DFT results

1. BAs (F-43m) with Se on 3.12% of the As sites (1.1×10²¹ cm⁻³), periodic array of neutral dopants, at the undoped r2SCAN lattice, no spin-orbit coupling: LAK on r2SCAN geometries (remark: not checked against measurements) Fermi energy measured from the bottom of the conduction band 0.272 eV
2. niobium-doped cubic SrTiO3 (space group Pm-3m), 6.25% Ti-site substitution, 1.0×10²¹ cm⁻³, periodic array of neutral dopants, at the undoped r2SCAN lattice, no spin-orbit coupling: TASK on r2SCAN geometries (remark: not checked against measurements; forms that distort the whole host were lower) Fermi energy measured from the bottom of the conduction band 0.146 eV
3. ZnSe (F-43m) at a substitutional Al doping level of 6.9×10²⁰ cm⁻³ (Zn-site dopant fraction x = 3.12%), periodic array of neutral dopants, at the undoped r2SCAN lattice, no spin-orbit coupling: DFT (r2SCAN) (remark: not checked against measurements) Fermi level relative to the conduction band minimum in the rigid-band model of the undoped host with the same number of electrons 1.164 eV, Fermi-level density of states N(E_F) for the same number of electrons in rigid host bands 1.9e+21 per eV per cm³
4. Ce_Zn-doped Zn2SnO4 (P4122) at 6.25% site fraction, 1.5×10²¹ Ce/cm³, periodic array of neutral dopants, site beside 4 O, at the undoped r2SCAN lattice, site symmetry 2, no spin-orbit coupling: HSE06 on r2SCAN geometries (remark: not checked against measurements) penetration of the Fermi level into the conduction band of the impurity-free host with as many electrons in a uniform positive background 1.439 eV
5. InGaZnO4 (R3m) doped with tungsten to 7.7×10²⁰ atoms/cm³ (6.25% of the gallium sites), crystal with Ga and Zn in separate layers, periodic array of neutral dopants, at the undoped r2SCAN lattice, site symmetry 3m, no spin-orbit coupling: DFT (r2SCAN) (remark: not checked against measurements; another form is close in energy, and other methods may prefer it) penetration of the Fermi level into the conduction band of the impurity-free host with as many electrons in a uniform positive background 1.003 eV
6. MgZnO2 (Pmc21) with 12.5% of the Mg sites occupied by Al (2.6×10²¹ cm⁻³), ordered alloy, periodic array of neutral dopants, at the undoped r2SCAN lattice, no spin-orbit coupling: DFT (r2SCAN) (remark: not checked against measurements) penetration of the Fermi level into the conduction band of the impurity-free host with as many electrons in a uniform positive background 1.576 eV
7. hydrogen-doped cubic SrTiO3 (space group Pm-3m), 4.17% O-site substitution, 2.1×10²¹ cm⁻³, periodic array of neutral dopants, at the undoped r2SCAN lattice, no spin-orbit coupling: HSE06 on r2SCAN geometries (remark: not checked against measurements) penetration of the Fermi level into the conduction band of the impurity-free host with as many electrons in a uniform positive background 0.262 eV
8. BP (F-43m) with 6.25% of the B atoms replaced by Si (2.7×10²¹ cm⁻³), periodic array of neutral dopants, at the undoped r2SCAN lattice, no spin-orbit coupling: DFT (r2SCAN) (remark: not checked against measurements) Fermi level relative to the conduction band minimum in the rigid-band model of the undoped host with the same number of electrons 0.468 eV, Fermi-level density of states N(E_F) for the same number of electrons in rigid host bands 9.4e+21 per eV per cm³
9. MgZnO2 (Pmc21) with 6.25% of the Mg sites occupied by Zr (1.3×10²¹ cm⁻³), ordered alloy, periodic array of neutral dopants, at the undoped r2SCAN lattice, no spin-orbit coupling: LAK on r2SCAN geometries (remark: not checked against measurements) Fermi level relative to the conduction band minimum in the rigid-band model of the undoped host with the same number of electrons 1.553 eV, Fermi-level density of states N(E_F) for the same number of electrons in rigid host bands 3.4e+21 per eV per cm³
10. germanium-doped cubic BN (space group F-43m), 1.56% B-site substitution, 1.3×10²¹ cm⁻³, periodic array of neutral dopants, at the undoped r2SCAN lattice, no spin-orbit coupling: TASK on r2SCAN geometries (remark: not checked against measurements) penetration of the Fermi level into the conduction band of the impurity-free host with as many electrons in a uniform positive background 0.510 eV
11. α-Ga2O3 (R-3c) containing 2.6×10²¹ cm⁻³ substitutional Ce on Ga sites (6.25% site fraction), periodic array of neutral dopants, at the undoped r2SCAN lattice, no spin-orbit coupling: TASK on r2SCAN geometries (remark: not checked against measurements; dopant states pin the Fermi level, so the carrier count is an estimate) Fermi energy measured from the bottom of the conduction band 0.261 eV
12. AlAs (F-43m) with 6.25% of the As atoms replaced by Se (1.4×10²¹ cm⁻³), periodic array of neutral dopants, at the undoped r2SCAN lattice, no spin-orbit coupling: DFT (r2SCAN) (remark: not checked against measurements) Fermi level relative to the conduction band minimum in the rigid-band model of the undoped host with the same number of electrons 0.485 eV, Fermi-level density of states N(E_F) for the same number of electrons in rigid host bands 5.2e+21 per eV per cm³
13. ZnSe (F-43m) with I on 6.25% of the Se sites (1.4×10²¹ cm⁻³), periodic array of neutral dopants, at the undoped r2SCAN lattice, no spin-orbit coupling: DFT (r2SCAN) (remark: not checked against measurements) Fermi level relative to the conduction band minimum in the rigid-band model of the undoped host with the same number of electrons 1.350 eV, Fermi-level density of states N(E_F) for the same number of electrons in rigid host bands 6e+21 per eV per cm³
14. SnO2 (tetragonal, P42/mnm) with 1.04% Br occupancy of the O site (5.7×10²⁰ cm⁻³), periodic array of neutral dopants, at the undoped r2SCAN lattice, site symmetry mm2, no spin-orbit coupling: LAK on r2SCAN geometries (remark: not checked against measurements; another form is close in energy, and other methods may prefer it) Fermi energy measured from the bottom of the conduction band 0.852 eV
15. 2H-WSe2 (P63/mmc) with Br on 6.25% of the Se sites (2.0×10²¹ cm⁻³), bulk layered crystal, periodic array of neutral dopants, at the undoped r2SCAN+rVV10 lattice, no spin-orbit coupling: LAK on r2SCAN+rVV10 geometries (remark: not checked against measurements) Fermi level relative to the conduction band minimum in the rigid-band model of the undoped host with the same number of electrons 0.296 eV, Fermi-level density of states N(E_F) for the same number of electrons in rigid host bands 1.5e+22 per eV per cm³
16. α-Ga2O3 (R-3c) containing 2.6×10²¹ cm⁻³ substitutional Hf on Ga sites (6.25% site fraction), periodic array of neutral dopants, at the undoped r2SCAN lattice, no spin-orbit coupling: LAK on r2SCAN geometries (remark: not checked against measurements) penetration of the Fermi level into the conduction band of the impurity-free host with as many electrons in a uniform positive background 1.792 eV